First-principles data

a-Al2O3 with OH coverage of 7.2 nm⁻², surface Al atom (bonded to 5 O, and to O of the adsorbate; 2.0 Å below the adsorbate-free surface's top heavy atom) beside intact adsorbed HCHO, adsorption density 0.90 nm⁻² by r2SCAN on r2SCAN+rVV10 geometries (remark: one small patch, and a learned potential made the glass; the surface is metastable, as it has a lower form; at best metastable, as a reacted form is lower) → Bader charge of Al (ground state) 2.52 e, Bader charge of Al (with the core hole, counting its charge) 2.97 e
α-cristobalite SiO2(101) with 4.9 single silanols per nm², Al atom (bonded to Cl, and to O of the surface) of intact adsorbed AlCl, coverage 0.61 per nm² by r2SCAN on r2SCAN+rVV10 geometries (remark: at best metastable, as a reacted form is lower) → Bader charge of Al (ground state) 0.99 e, Bader charge of Al (with the core hole, counting its charge) 1.43 e, adsorbate's gain of Bader electrons with the core hole (which overstates the charge transfer) 0.30
single Al atom on Te-deficient freestanding monolayer 1H-MoTe2, one Te atom removed from the top surface, deposited from above, final relaxed position by r2SCAN+rVV10 → Bader charge of Al 1.26 e, Hirshfeld moment of Al 0.06 μB, net spin moment 1 μB, shortest Al-Mo distance 2.50 Å
Al-for-Ti substitution in amorphous Ti35Al15N50, mean across local environments, one per site by r²SCAN (remark: a learned potential made the glass) → Bader charge of Al 2.44 e, Bader volume of Al 4.2 Å³, magnetic moment of Al 0.0 μB, distance from Al to its nearest atom 1.88 Å
interstitially incorporated Al in amorphous Ti38B25N37, atom relaxed after insertion at the largest voids, unweighted mean over sites by r²SCAN (remark: a learned potential made the glass) → Bader charge of Al (at the easiest hop's saddle) 1.91 e, Bader volume of Al (at the easiest hop's saddle) 7.2 Å³, magnetic moment of Al (at the easiest hop's saddle) 0.0 μB, distance from Al to its nearest atom (at the easiest hop's saddle) 1.86 Å
wurtzite aluminum nitride (P6_3mc), arsenic atom occupying an aluminum lattice site (AsAl), net charge -2 e by r²SCAN → Bader charge of Al (one atom 3.1 Å from the defect's centre) 2.40 e, Bader charge of Al (mean over 3 atoms 3.2 Å from the defect's centre) 2.40 e, Bader charge of N (one atom 3.2 Å from the defect's centre) -2.40 e, Bader charge of N (one atom 3.3 Å from the defect's centre) -2.40 e, Bader charge of Al (one atom 3.3 Å from the defect's centre) 2.40 e, Bader charge of Al (one atom 3.5 Å from the defect's centre) 2.40 e
bare Ir(111) slab, Al atom (bonded to 2 Cl and C, and to 3 Ir of the surface) of intact adsorbed AlMeCl2, adsorption density 0.98 nm⁻² by r2SCAN on r2SCAN+rVV10 geometries → Bader charge of Al (ground state) 2.28 e, Bader charge of Al (with the core hole, counting its charge) 1.86 e, adsorbate's gain of Bader electrons with the core hole (which overstates the charge transfer) 1.19
clean RuAl(110) surface, surface Al atom (bonded to 6 Ru and 4 Al, and to W of the adsorbate; 0.1 Å below the adsorbate-free surface's top heavy atom) beside reacted W(CO)6 (split into C4O4W (on Al and Ru) and 2 × CO (on Ru)), adsorption density 1.00 nm⁻² by r2SCAN on r2SCAN+rVV10 geometries (remark: other products may be lower) → Bader charge of Al (ground state) 1.82 e, Bader charge of Al (with the core hole, counting its charge) 0.33 e
clean NiAl(110) surface, surface Al atom (bonded to 6 Ni and 2 Al, and to O of the adsorbate; 0.2 Å above the adsorbate-free surface's top heavy atom; one of 2 alike) beside intact adsorbed MoO2Cl2, adsorption density 1.08 nm⁻² by r2SCAN on r2SCAN+rVV10 geometries → Bader charge of Al (ground state) 1.86 e, Bader charge of Al (with the core hole, counting its charge) 0.61 e
lone Al adatom on suspended monolayer graphene with a Stone-Wales defect, at its adsorption site by r2SCAN+rVV10 → Bader charge of Al 0.87 e, shortest Al-C distance 2.32 Å
interstitially incorporated Al in amorphous Al2O3, defect charge +3, energetically preferred site of each cell, arithmetic mean over cells by r²SCAN (remark: a learned potential made the glass) → Bader charge of Al 2.59 e, net spin moment 0 μB
interstitially incorporated Al in amorphous SiO2, defect charge +3, energetically preferred site of each cell, arithmetic mean over cells by r²SCAN (remark: a learned potential made the glass) → Bader charge of Al 2.60 e, net spin moment 0 μB
Ti2CN (I4_1/amd), aluminum atom occupying a titanium lattice site (AlTi), ordered phase of the alloy by r²SCAN → Bader charge of Al 2.51 e, magnetic moment of Al 0.0 μB, relaxation volume -1.5 Å³, shortest Al-N distance 2.09 Å, shortest Al-C distance 2.11 Å
a-InGaZnO4 with OH coverage of 6.9 nm⁻², Al atom (bonded to 3 C, and to O of the surface) of intact adsorbed AlMe3, adsorption density 0.86 nm⁻² by r2SCAN on r2SCAN+rVV10 geometries (remark: one small patch, and a learned potential made the glass; the surface is metastable, as it has a lower form; at best metastable, as a reacted form is lower) → Bader charge of Al (ground state) 2.32 e, Bader charge of Al (with the core hole, counting its charge) 2.44 e, adsorbate's gain of Bader electrons with the core hole (which overstates the charge transfer) 0.15
gaseous triethoxoaluminium (Al(OEt)3), Al atom (bonded to 3 O), molecule in isolation by r2SCAN on r2SCAN+rVV10 geometries → Bader charge of Al (ground state) 2.44 e, Bader charge of Al (with the core hole, counting its charge) 2.82 e
monoclinic hafnium dioxide, pair made of a vacancy on the oxygen sublattice and an aluminum atom occupying a hafnium lattice site (VO–AlHf), charge +1, on the O site with 3 Hf at 2.04 to 2.14 Å, atom: Al with 5 O at 1.83 to 2.06 Å, part of the defect by r²SCAN → Bader charge of Al (ground state) 2.50 e
bare Al(111), surface Al atom (bonded to 9 Al, and to O of the adsorbate; 0.2 Å above the adsorbate-free surface's top heavy atom) beside intact adsorbed H2O, coverage 0.91 per nm² by r2SCAN on r2SCAN+rVV10 geometries → Bader charge of Al (ground state) 0.49 e, Bader charge of Al (with the core hole, counting its charge) -0.80 e
silicon (Fd-3m), Al on Si's site at the intrinsic stacking fault on (111), net charge -1 e by r2SCAN (VASP) → Bader charge of Al (on the site nearest the fault plane) 1.9 e, shortest Al-Si distance (on the site nearest the fault plane) 2.419 Å, displacement of Al off its site (on the site nearest the fault plane) 0.00 Å, Bader charge of Al (far from the fault) 1.9 e, shortest Al-Si distance (far from the fault) 2.412 Å, displacement of Al off its site (far from the fault) 0.00 Å
an extra Al atom in amorphous Ru80P20, relaxed from the largest voids, mean over sites by r²SCAN (remark: a learned potential made the glass) → Bader charge of Al (at the easiest hop's saddle) 2.09 e, Bader volume of Al (at the easiest hop's saddle) 5.0 Å³, magnetic moment of Al (at the easiest hop's saddle) 0.0 μB, distance from Al to its nearest atom (at the easiest hop's saddle) 2.35 Å
cobalt disilicide (Fm-3m), aluminum diffusion via vacancies, substitutional on the Si site, paired with V_Si by r²SCAN (remark: a structure wasn't relaxed in its final electronic state) → Bader charge of Al (in the lowest state) 2.20 e, magnetic moment of Al (in the lowest state) 0.0 μB, relaxation volume (in the lowest state) -2.7 Å³, shortest Al-Co distance (in the lowest state) 2.38 Å, shortest Al-Si distance (in the lowest state) 2.61 Å
OH-terminated MgO(111) with a bridging OH density of 13.1 nm⁻², Al atom (bonded to 3 Cl, and to 3 O of the surface) of intact adsorbed AlCl3, adsorption density 1.09 nm⁻² by r2SCAN on r2SCAN+rVV10 geometries → Bader charge of Al (ground state) 2.46 e, Bader charge of Al (with the core hole, counting its charge) 2.67 e, adsorbate's gain of Bader electrons with the core hole (which overstates the charge transfer) 0.30
bare Cu(111), Al atom (bonded to F and 2 C, and to 2 Cu of the surface) of intact adsorbed AlMe2F, coverage 1.14 per nm² by r2SCAN on r2SCAN+rVV10 geometries → Bader charge of Al (ground state) 2.25 e, Bader charge of Al (with the core hole, counting its charge) 1.92 e, adsorbate's gain of Bader electrons with the core hole (which overstates the charge transfer) 0.98
MoN (Pnma), Al on Mo's site by r²SCAN → Bader charge of Al 2.52 e, magnetic moment of Al 0.0 μB, relaxation volume -2.6 Å³, shortest Al-N distance 2.03 Å
TiN (Fm-3m), Al on Ti's site at the top of the slip by 1/2[1-10] on (110) by r²SCAN → Bader charge of Al (on the site nearest the fault plane) 2.51 e, distance from Al to its nearest atom (on the site nearest the fault plane) 1.898 Å, Bader charge of Al (far from the fault) 2.54 e, distance from Al to its nearest atom (far from the fault) 2.044 Å, relaxation volume (far from the fault) -2.0 Å³